Relaxed structures from a DFT study of As on Al's site near the interface of Al2O3 on cation-terminated In0.5Ga0.5As(001)

They can include metastable forms and reference structures, such as a clean host or a free molecule. Learned potentials proposed many of the starting structures, and made any amorphous part.

A periodic cell (Al57As49Ga28H2In28O98), relaxed in r2SCAN:
262
Lattice="11.849 0 0 0 11.7451 0 0.4268 0.5867 31.418" pbc="T T T"
In 0.468 0.154 0.065
Ga 9.065 3.171 0.061
O 7.895 10.672 0.123
Ga 2.655 3.337 0.23
In 11.418 6.645 0.27
In 6.129 0.102 0.461
Ga 8.966 9.327 0.836
Ga 2.9 9.197 0.852
As 4.401 4.752 1.505
As 10.262 4.722 1.641
As 7.666 1.837 1.66
As 7.55 7.488 1.733
As 1.71 1.682 1.83
As 1.56 7.478 1.824
As 10.569 10.793 1.889
As 4.441 10.629 2.008
In 0.062 3.228 3.109
In 5.948 3.287 3.079
Ga 9.046 0.377 3.225
Ga 3.129 6.085 3.181
Ga 8.903 6.079 3.23
In 6.022 8.963 3.286
In 0.104 9.121 3.321
Ga 3.035 0.344 3.4
As 1.732 4.615 4.626
As 7.681 10.522 4.625
As 4.51 1.783 4.719
As 10.356 1.825 4.721
As 7.567 4.619 4.702
As 4.382 7.565 4.739
As 10.338 7.551 4.676
As 1.732 10.525 4.806
In 6.085 0.219 6.135
In 0.144 6.097 6.114
Ga 9.005 9.045 6.136
In 0.085 0.286 6.176
Ga 3.083 3.189 6.158
Ga 8.971 3.202 6.193
In 6.025 6.112 6.19
Ga 3.08 9.042 6.239
As 1.737 1.711 7.642
As 10.398 4.637 7.626
As 7.654 7.586 7.638
As 4.496 10.503 7.647
As 10.368 10.496 7.625
As 7.66 1.674 7.655
As 4.446 4.618 7.655
As 1.72 7.534 7.656
Ga 3.105 0.212 9.086
Ga 9.024 0.195 9.121
In 6.049 3.136 9.114
In 0.127 3.157 9.126
Ga 3.096 6.066 9.12
Ga 9.045 6.102 9.081
In 6.072 9.034 9.147
In 11.957 9.011 9.094
As 7.692 4.614 10.539
As 1.731 10.47 10.538
As 4.481 1.635 10.584
As 10.416 1.636 10.596
As 1.74 4.609 10.609
As 4.482 7.508 10.583
As 10.419 7.51 10.598
As 7.696 10.47 10.631
Ga 3.103 3.09 12.025
Ga 9.042 3.138 12.011
Ga 3.075 8.974 11.983
In 0.18 6.076 12.12
In 6.134 6.069 12.054
Ga 9.064 8.956 12.071
In 12.006 11.887 12.078
In 6.103 11.956 12.094
As 4.525 4.537 13.446
As 4.475 10.372 13.425
As 1.769 1.616 13.532
As 7.715 1.717 13.532
As 10.432 4.54 13.528
As 7.73 7.501 13.58
As 1.767 7.584 13.591
As 10.441 10.374 13.565
Ga 3.238 6.05 14.874
Ga 3.167 11.82 14.888
Ga 9.04 11.881 14.926
In 11.945 3.001 15.025
In 6.073 3.143 15.034
Ga 9.09 5.973 15.028
In 6.053 8.979 14.971
In 11.996 8.966 15.189
As 1.887 4.51 16.251
As 4.592 1.417 16.359
As 7.47 10.674 16.351
As 10.431 1.431 16.51
As 7.762 4.507 16.523
As 4.683 7.296 16.455
As 1.845 10.517 16.558
As 10.429 7.366 16.663
Ga 3.029 2.771 17.574
Ga 3.112 8.7 17.644
Ga 8.798 9.05 17.556
In 0.525 5.869 17.937
Ga 8.983 2.811 17.965
In 0.447 0.409 18.125
In 6.624 6.235 18.132
O 1.576 7.729 18.294
In 6.12 0.492 18.375
O 1.515 2.174 18.537
O 7.502 8.119 18.62
O 7.933 1.538 18.9
H 9.856 3.707 18.888
O 4.12 3.211 18.983
O 8.856 10.251 19.082
O 3.923 9.116 19.328
O 3.929 6.184 19.402
O 4.14 0.553 19.564
O 6.421 4.762 19.725
Al 0.81 8.273 19.75
Al 4.65 4.667 19.764
O 0.852 4.793 19.758
O 11.276 9.288 19.838
Al 7.419 9.462 19.849
O 6.064 10.573 19.816
Al 1.142 3.055 20.027
O 11.73 11.733 20.065
Al 4.282 10.67 20.236
Al 10.198 10.746 20.175
Al 3.64 7.601 20.339
Al 4.211 2.127 20.567
Al 8.035 1.53 20.725
O 11.463 2.581 20.735
O 11.727 7.075 20.674
O 6.19 2.111 20.77
O 2.135 8.29 20.896
O 9.609 0.594 21.097
O 2.516 2.926 21.114
As 6.28 6.951 21.095
O 8.563 3.2 21.348
Al 0.611 5.635 21.322
O 4.667 3.974 21.392
O 7.214 8.529 21.397
Al 6.642 3.82 21.524
Al 10.845 8.467 21.485
O 9.503 9.735 21.522
Al 11.438 0.955 21.667
O 4.713 7.418 21.77
O 3.242 10.537 21.773
Al 10.294 3.377 21.851
O 7.393 12.024 21.952
O 4.276 1.128 22.149
O 2.185 5.719 22.139
O 10.978 4.997 22.185
O 6.823 5.712 22.283
O 1.264 0.914 22.398
Al 3.056 4.143 22.414
Al 2.101 9.238 22.393
Al 5.982 1.21 22.52
O 9.783 7.505 22.545
O 12.13 9.162 22.538
Al 8.459 8.736 22.687
Al 8.987 11.6 22.832
Al 2.859 12.015 22.853
O 6.553 2.868 23.132
O 10.847 11.552 23.071
O 11.032 2.381 23.153
Al 10.243 6.074 23.453
O 1.621 3.756 23.646
O 2.82 8.151 23.6
O 4.159 4.831 23.667
Al 1.104 2.077 23.776
Al 3.602 6.558 23.798
O 8.559 10.128 23.815
Al 11.821 10.356 23.84
O 8.839 1.332 23.898
Al 7.119 6.162 24.042
O 7.556 7.845 23.965
O 1.827 10.432 24.014
O 8.857 5.299 24.176
O 6.151 0.669 24.34
O 2.809 1.298 24.35
O 11.701 6.412 24.425
Al 7.318 1.998 24.456
O 5.191 6.926 24.614
Al 1.125 5.132 24.699
Al 10.313 1.78 24.844
Al 2.399 9.061 25.057
O 12.082 1.524 25.201
Al 4.997 4.7 25.21
O 6.739 4.897 25.216
O 2.56 5.986 25.24
Al 8.147 9.069 25.208
O 11.036 9.657 25.244
O 6.332 9.7 25.409
O 9.471 7.699 25.599
O 10.224 3.468 25.728
Al 8.501 4.263 25.656
Al 11.384 7.851 25.697
Al 5.384 8.265 25.796
Al 6.088 11.4 25.803
Al 3.687 1.522 25.868
O 4.6 3.093 25.944
O 7.798 2.64 25.983
O 9.737 0.595 26.228
O 1.241 8.392 26.178
O 3.719 8.831 26.177
O 0.997 4.365 26.309
O 4.574 11.886 26.533
Al 10.278 10.609 26.702
Al 0.728 1.138 26.815
O 8.581 9.817 26.771
O 4.493 5.436 26.859
Al 2.581 5.165 26.999
O 11.131 6.632 27.046
O 6.543 7.572 27.018
O 2.385 1.556 27.11
Al 11.372 3.747 27.08
Al 9.368 6.74 27.062
O 12.079 11.267 27.063
O 8.692 5.138 27.217
O 6.94 12.161 27.197
Al 8.446 1.386 27.306
Al 2.597 8.167 27.563
Al 4.833 3.74 27.713
O 11.527 2.143 27.847
O 1.906 6.526 27.962
Al 5.573 6.42 28.064
Al 7.615 8.916 28.073
O 3.083 3.88 28.194
O 10.829 9.509 28.203
Al 5.422 12.186 28.346
O 6.236 4.705 28.432
Al 12.101 6.269 28.438
O 4.152 7.636 28.384
O 4.902 2.171 28.456
O 8.743 2.757 28.471
O 8.841 7.532 28.483
O 6.062 9.784 28.486
Al 12.22 10.471 28.6
Al 3.073 2.016 28.745
Al 7.975 4.301 28.678
O 11.729 4.561 28.688
O 1.967 9.595 28.663
O 9.24 12.133 28.787
O 3.715 11.968 29.145
Al 10.593 1.433 29.215
Al 5.178 8.62 29.423
Al 9.994 8.541 29.46
O 8.453 9.579 29.544
O 6.18 7.173 29.706
O 11.429 7.241 29.676
O 11.759 11.814 29.718
Al 3.027 10.534 29.754
Al 8.086 11.245 29.774
O 6.526 12.111 29.829
O 1.702 2.181 29.901
Al 0.622 3.589 30.008
O 8.299 4.796 30.408
O 10.873 2.717 30.542
O 4.161 9.422 30.581
H 4.112 3.283 30.666
O 1.48 4.681 31.075
O 10.462 8.859 31.184
O 2.135 10.818 31.245
In 6.934 6.267 31.4

A periodic cell (Al57As49Ga28H2In28O98, charge +1, net moment 1 μB), relaxed in r2SCAN:
262
Lattice="11.849 0 0 0 11.7451 0 0.4268 0.5867 31.418" pbc="T T T"
In 0.421 0.168 0.047
Ga 9.094 3.144 0.113
In 6.531 5.591 0.075
O 7.911 10.616 0.128
Ga 2.585 3.354 0.188
In 11.471 6.517 0.176
In 6.152 0.059 0.472
Ga 9.009 9.266 0.815
Ga 2.875 9.198 0.905
As 4.371 4.715 1.524
As 7.661 1.811 1.673
As 10.269 4.716 1.66
As 7.562 7.471 1.74
As 1.682 1.698 1.803
As 1.538 7.44 1.805
As 10.559 10.779 1.878
As 4.437 10.635 2.023
In 0.055 3.225 3.127
In 5.93 3.264 3.087
Ga 9.036 0.356 3.226
Ga 3.119 6.083 3.182
Ga 8.909 6.085 3.243
In 6.023 8.956 3.28
In 0.09 9.099 3.292
Ga 3.02 0.371 3.38
As 1.717 4.626 4.631
As 7.664 10.525 4.624
As 4.482 1.791 4.724
As 10.336 1.824 4.713
As 7.554 4.621 4.685
As 4.364 7.579 4.726
As 10.326 7.566 4.677
As 1.712 10.533 4.763
In 6.066 0.233 6.128
In 0.129 6.117 6.114
Ga 8.99 9.063 6.135
In 11.924 0.292 6.154
Ga 3.065 3.212 6.164
Ga 8.952 3.217 6.184
In 6.01 6.125 6.168
Ga 3.059 9.075 6.217
As 1.714 1.726 7.621
As 7.634 1.701 7.636
As 4.43 4.651 7.639
As 10.37 4.664 7.608
As 1.699 7.574 7.633
As 7.629 7.603 7.613
As 4.463 10.535 7.628
As 10.352 10.523 7.607
Ga 9.004 0.232 9.1
Ga 3.084 0.254 9.089
In 6.033 3.177 9.106
In 11.953 3.185 9.098
Ga 3.076 6.115 9.098
Ga 9.018 6.137 9.073
In 11.935 9.047 9.089
In 6.036 9.058 9.114
As 7.666 4.66 10.529
As 1.709 10.51 10.522
As 4.454 1.697 10.57
As 10.388 1.681 10.561
As 1.712 4.658 10.553
As 4.458 7.548 10.56
As 10.385 7.552 10.578
As 7.655 10.504 10.57
Ga 3.077 3.187 12.008
Ga 9.029 3.192 12
Ga 3.053 9.019 11.977
Ga 8.999 9.008 12.038
In 6.088 0.258 12.056
In 6.101 6.12 12.055
In 12.006 6.112 12.089
In 11.98 11.949 12.055
As 4.466 10.432 13.383
As 1.722 1.728 13.469
As 7.692 1.765 13.484
As 4.48 4.626 13.457
As 10.427 4.586 13.506
As 10.364 10.45 13.486
As 1.737 7.615 13.55
As 7.689 7.558 13.567
Ga 3.12 11.919 14.779
Ga 3.194 6.137 14.935
Ga 9.04 11.984 14.917
In 6.05 3.192 14.993
Ga 9.058 6.007 15.005
In 6.028 9.068 14.987
In 11.938 3.084 15.063
In 11.874 8.985 15.058
As 4.542 1.478 16.296
As 1.865 4.591 16.307
As 1.688 10.612 16.274
As 7.489 10.756 16.322
As 10.422 1.503 16.527
As 7.724 4.544 16.471
As 4.598 7.474 16.504
As 10.398 7.412 16.618
Ga 2.914 8.917 17.537
Ga 8.815 9.108 17.522
Ga 3.085 2.866 17.612
Ga 8.904 2.834 17.977
In 0.505 6.026 17.976
In 6.574 6.335 18.017
In 0.523 0.418 18.079
O 1.579 7.78 18.241
In 6.014 0.527 18.326
O 7.42 8.194 18.442
O 1.592 2.174 18.54
O 7.886 1.512 18.905
O 4.24 3.289 18.983
H 9.732 3.714 18.952
O 8.863 10.239 19.095
O 2.74 9.882 19.155
O 5.667 10.404 19.458
O 4.156 0.72 19.594
O 6.534 5.008 19.599
O 3.963 6.189 19.592
Al 7.213 9.534 19.633
O 0.838 4.758 19.675
Al 1.276 8.639 19.745
Al 4.84 4.721 19.774
O 11.502 9.364 19.852
Al 1.193 3.045 20.022
O 11.74 11.816 20.012
Al 10.277 10.724 20.128
Al 3.956 10.785 20.098
Al 4.299 2.225 20.597
O 12.028 7.188 20.643
Al 8.068 1.503 20.732
O 11.516 2.596 20.758
O 6.27 2.144 20.85
O 9.67 0.589 21.148
O 2.582 2.959 21.115
Al 3.384 6.82 21.058
O 2.461 8.275 21.056
Al 0.623 5.626 21.185
O 7.297 8.953 21.206
O 8.6 3.141 21.445
O 4.774 3.994 21.419
Al 11.073 8.495 21.447
O 9.782 9.816 21.602
Al 11.47 0.96 21.657
As 6.435 6.864 21.706
Al 6.727 3.697 21.809
O 3.228 10.643 21.828
Al 10.333 3.358 21.864
O 2.288 5.668 21.917
O 7.42 11.936 21.887
O 11.053 4.995 22.102
O 4.323 1.211 22.18
O 4.671 6.987 22.273
O 1.278 0.946 22.41
Al 3.161 4.108 22.45
Al 8.514 8.761 22.419
Al 6.027 1.092 22.533
O 9.9 7.521 22.488
Al 2.269 9.263 22.52
O 6.914 5.316 22.573
O 0.452 9.162 22.588
Al 9.041 11.484 22.778
Al 2.901 12.131 22.836
O 11.056 2.365 23.171
O 7.287 7.575 23.171
O 6.553 2.687 23.288
O 10.886 11.559 23.26
Al 10.367 6.061 23.354
O 1.638 3.807 23.59
Al 1.101 2.112 23.784
O 4.178 4.795 23.788
O 2.98 8.199 23.777
O 8.513 9.964 23.759
O 8.837 1.178 23.905
Al 11.872 10.289 23.902
Al 3.858 6.609 23.97
O 9.118 5.212 24.234
Al 7.478 6.127 24.241
O 1.855 10.441 24.175
O 6.182 0.457 24.343
O 2.831 1.377 24.349
O 11.819 6.441 24.366
Al 7.339 1.79 24.546
Al 1.222 5.131 24.702
Al 10.36 1.568 24.781
O 5.337 6.837 24.907
O 12.132 1.482 25.215
Al 8.046 9.128 25.214
Al 2.546 9.152 25.198
O 10.993 9.401 25.227
Al 5.157 4.672 25.268
O 6.918 4.801 25.294
O 2.612 6.009 25.298
O 8.411 7.369 25.423
O 6.31 9.566 25.457
Al 11.714 7.795 25.635
O 10.243 3.267 25.717
Al 8.604 4.086 25.686
Al 6.024 11.288 25.834
Al 3.701 1.521 25.882
O 7.829 2.482 26.05
O 4.692 3.046 25.984
Al 5.394 8.17 26.057
O 9.762 12.17 26.218
O 0.991 4.357 26.278
O 1.366 8.419 26.26
O 3.783 8.835 26.389
O 4.531 11.83 26.528
Al 10.301 10.473 26.746
Al 0.746 1.029 26.82
O 8.627 9.66 26.781
O 4.534 5.369 26.95
Al 9.123 6.703 26.937
O 10.93 6.787 26.86
Al 11.4 3.603 27.013
Al 2.605 5.14 27.03
O 12.11 11.141 27.041
O 2.388 1.511 27.116
O 8.786 5.003 27.243
O 6.924 12.023 27.204
Al 8.464 1.229 27.307
O 6.477 7.497 27.285
Al 4.857 3.668 27.746
Al 2.59 8.116 27.698
O 11.554 2.048 27.847
O 1.787 6.484 27.926
Al 7.577 8.817 28.14
O 3.08 3.825 28.19
Al 5.545 6.298 28.249
Al 11.934 6.237 28.269
O 10.822 9.466 28.253
O 8.82 7.458 28.448
Al 5.405 12.108 28.385
O 4.892 2.097 28.484
O 8.853 2.621 28.513
O 6.287 4.593 28.5
O 6.016 9.715 28.54
O 11.652 4.519 28.573
O 4.078 7.507 28.552
Al 8.049 4.191 28.709
Al 12.196 10.447 28.654
Al 3.059 1.969 28.755
O 1.932 9.544 28.758
O 9.231 12.004 28.766
Al 10.485 1.46 29.188
O 3.69 11.914 29.156
Al 9.976 8.445 29.456
Al 5.147 8.546 29.514
O 11.337 7.124 29.602
O 8.426 9.48 29.581
O 11.721 11.82 29.709
Al 3.005 10.503 29.816
Al 8.079 11.158 29.791
O 6.534 12.052 29.84
O 1.694 2.192 29.905
Al 0.583 3.589 29.938
O 6.127 7.09 29.854
O 8.331 4.723 30.43
O 10.868 2.716 30.534
H 4.077 3.362 30.626
O 4.147 9.408 30.641
O 1.415 4.719 31.002
O 10.496 8.781 31.164
O 2.119 10.833 31.294

A periodic cell (Al57As49Ga28H2In28O98), relaxed in r2SCAN:
262
Lattice="11.849 0 0 0 11.7451 0 0.4268 0.5867 31.418" pbc="T T T"
In 0.409 0.148 0.049
Ga 9.097 3.124 0.113
In 6.535 5.569 0.086
O 7.921 10.604 0.124
Ga 2.585 3.334 0.184
In 11.47 6.501 0.186
In 6.16 0.046 0.471
Ga 9.014 9.25 0.822
Ga 2.874 9.19 0.914
As 4.373 4.697 1.524
As 7.664 1.799 1.673
As 10.271 4.695 1.661
As 7.564 7.458 1.742
As 1.68 1.683 1.797
As 1.539 7.429 1.808
As 10.562 10.762 1.883
As 4.444 10.624 2.021
In 0.065 3.212 3.133
In 5.935 3.252 3.093
Ga 9.042 0.345 3.229
Ga 3.127 6.072 3.182
Ga 8.915 6.072 3.244
In 6.029 8.948 3.286
In 0.096 9.088 3.304
Ga 3.026 0.363 3.376
As 1.722 4.622 4.632
As 7.669 10.52 4.626
As 4.485 1.781 4.725
As 10.341 1.814 4.714
As 7.557 4.615 4.686
As 4.368 7.57 4.726
As 10.33 7.554 4.681
As 1.718 10.531 4.763
In 6.074 0.228 6.131
In 0.139 6.113 6.117
Ga 8.998 9.057 6.134
In 0.084 0.288 6.157
Ga 3.074 3.208 6.16
Ga 8.96 3.211 6.18
In 6.019 6.121 6.17
Ga 3.066 9.071 6.213
As 1.718 1.733 7.621
As 7.638 1.705 7.637
As 4.435 4.649 7.638
As 10.375 4.663 7.607
As 1.703 7.58 7.635
As 7.633 7.607 7.615
As 4.467 10.534 7.628
As 10.357 10.521 7.607
Ga 9.012 0.235 9.09
Ga 3.091 0.26 9.077
In 6.042 3.181 9.103
In 11.962 3.19 9.097
Ga 3.086 6.119 9.087
Ga 9.027 6.14 9.062
In 6.045 9.064 9.112
In 11.946 9.054 9.088
As 7.671 4.674 10.526
As 1.717 10.527 10.522
As 4.456 1.705 10.568
As 10.391 1.688 10.559
As 1.719 4.672 10.552
As 4.463 7.555 10.558
As 10.385 7.564 10.575
As 7.66 10.518 10.569
In 6.096 0.271 12.044
Ga 3.086 3.2 11.993
Ga 9.035 3.203 11.982
In 6.112 6.134 12.045
Ga 3.067 9.035 11.96
Ga 9.004 9.019 12.024
In 11.99 11.963 12.045
In 0.167 6.132 12.072
As 4.478 10.445 13.382
As 1.732 1.745 13.466
As 7.691 1.788 13.478
As 4.487 4.645 13.451
As 10.427 4.612 13.49
As 1.743 7.643 13.54
As 10.364 10.47 13.478
As 7.686 7.583 13.571
Ga 3.134 11.935 14.762
Ga 3.207 6.17 14.905
Ga 9.039 12.003 14.891
In 11.949 3.12 15.027
In 6.057 3.213 14.98
Ga 9.061 6.027 14.981
In 11.886 9.015 15.039
In 6.035 9.087 14.993
As 4.559 1.491 16.294
As 1.88 4.625 16.28
As 1.71 10.63 16.272
As 7.507 10.779 16.332
As 10.417 1.547 16.49
As 7.733 4.567 16.466
As 4.596 7.493 16.513
As 10.402 7.438 16.603
Ga 8.831 9.133 17.524
Ga 3.104 2.901 17.572
Ga 2.915 8.936 17.55
In 0.514 6.065 17.926
In 0.514 0.482 17.996
Ga 8.92 2.858 17.962
In 6.589 6.358 17.995
In 6.046 0.529 18.308
O 1.566 7.818 18.267
O 7.436 8.216 18.446
O 1.598 2.227 18.501
O 7.927 1.52 18.913
H 9.739 3.743 18.941
O 4.232 3.326 18.972
O 8.886 10.252 19.121
O 2.758 9.888 19.18
O 5.684 10.422 19.48
O 4.165 0.736 19.583
O 6.52 5.053 19.601
O 3.94 6.223 19.611
Al 7.231 9.549 19.641
O 0.859 4.834 19.655
Al 4.828 4.76 19.767
Al 1.282 8.67 19.777
O 11.527 9.424 19.922
O 11.718 11.893 19.931
Al 1.216 3.122 19.967
Al 3.972 10.805 20.103
Al 10.29 10.759 20.149
Al 4.308 2.25 20.567
Al 8.089 1.523 20.735
O 11.525 2.692 20.7
O 12.021 7.236 20.689
O 6.284 2.163 20.836
O 2.572 2.97 21.099
Al 3.372 6.849 21.081
O 2.449 8.304 21.103
O 9.726 0.614 21.206
Al 0.618 5.664 21.183
O 7.324 8.958 21.21
O 8.606 3.163 21.442
O 4.767 4.008 21.405
Al 11.509 1.074 21.526
Al 11.081 8.543 21.497
As 6.427 6.878 21.714
O 9.792 9.881 21.662
Al 6.716 3.71 21.801
Al 10.332 3.394 21.86
O 2.279 5.683 21.928
O 3.232 10.662 21.851
O 7.442 11.948 21.866
O 11.051 5.024 22.103
O 4.333 1.239 22.151
O 4.663 6.997 22.292
O 1.247 0.918 22.384
Al 3.153 4.115 22.44
Al 8.511 8.78 22.446
Al 6.039 1.101 22.511
O 9.902 7.555 22.516
O 6.911 5.325 22.567
O 0.439 9.217 22.641
Al 2.259 9.295 22.569
Al 2.907 0.429 22.793
Al 9.049 11.487 22.816
O 11.073 2.335 23.106
O 7.283 7.577 23.183
O 6.534 2.699 23.277
Al 10.366 6.08 23.364
O 10.802 11.574 23.549
O 1.626 3.801 23.574
Al 1.077 2.106 23.766
O 4.169 4.791 23.783
O 2.976 8.205 23.806
O 8.473 9.968 23.788
O 8.794 1.215 23.891
Al 3.846 6.606 23.98
Al 11.858 10.287 24.004
O 9.12 5.209 24.224
Al 7.482 6.116 24.241
O 1.837 10.431 24.249
O 6.169 0.456 24.32
O 2.819 1.385 24.313
O 11.819 6.432 24.378
Al 7.305 1.808 24.552
Al 10.373 1.42 24.717
Al 1.217 5.114 24.701
O 5.325 6.818 24.919
O 12.138 1.501 25.218
Al 2.539 9.138 25.241
Al 8.027 9.107 25.233
Al 5.154 4.667 25.263
O 6.918 4.782 25.279
O 2.604 5.994 25.302
O 10.966 9.342 25.278
O 8.401 7.348 25.435
O 6.289 9.545 25.461
O 10.234 3.234 25.694
Al 8.613 4.056 25.679
Al 11.711 7.76 25.67
Al 6.009 11.275 25.808
Al 3.687 1.506 25.857
O 4.685 3.03 25.966
O 7.799 2.471 26.067
Al 5.384 8.149 26.073
O 9.736 12.129 26.213
O 0.991 4.331 26.271
O 1.36 8.388 26.293
O 3.776 8.804 26.426
O 4.51 11.807 26.488
Al 0.737 1.005 26.813
O 8.601 9.63 26.804
Al 10.273 10.441 26.766
Al 9.113 6.672 26.947
O 10.921 6.742 26.876
Al 11.392 3.561 26.985
Al 2.598 5.11 27.03
O 4.529 5.345 26.951
O 12.095 11.117 27.036
O 2.382 1.485 27.099
O 8.773 4.973 27.241
O 6.905 11.997 27.189
Al 8.452 1.203 27.295
O 6.467 7.468 27.295
Al 4.855 3.638 27.736
Al 2.581 8.078 27.725
O 11.542 2.015 27.84
O 1.778 6.445 27.939
O 3.079 3.791 28.18
Al 7.564 8.782 28.158
Al 11.924 6.192 28.284
Al 5.538 6.267 28.261
O 10.813 9.439 28.263
Al 5.406 12.076 28.38
O 4.89 2.064 28.465
O 8.847 2.585 28.517
O 6.28 4.561 28.5
O 8.813 7.428 28.458
O 6.004 9.684 28.549
O 11.645 4.474 28.56
O 4.068 7.466 28.579
Al 3.056 1.937 28.741
Al 8.044 4.158 28.708
Al 12.188 10.425 28.654
O 1.921 9.517 28.771
O 9.224 11.967 28.751
O 3.69 11.879 29.136
Al 10.47 1.435 29.181
Al 9.97 8.415 29.466
Al 5.14 8.516 29.529
O 11.328 7.09 29.611
O 8.417 9.448 29.594
O 11.711 11.795 29.708
Al 3.001 10.48 29.82
Al 8.079 11.131 29.793
O 6.535 12.027 29.834
O 1.692 2.156 29.889
Al 0.582 3.553 29.927
O 6.131 7.066 29.859
O 8.332 4.697 30.425
O 10.866 2.685 30.53
H 4.073 3.342 30.617
O 4.14 9.385 30.648
O 1.415 4.689 30.981
O 10.5 8.764 31.167
O 2.122 10.826 31.296
